Computed values

a dielectric-dependent hybrid+SOC run on PbZrO3–PbZr0.25Sn0.75O3 heterointerface (substrate: PrScO3(001)) (remark: this method failed a lab check: barrier for electrons) finished: electron barrier from the first layer into the second = -0.352 eV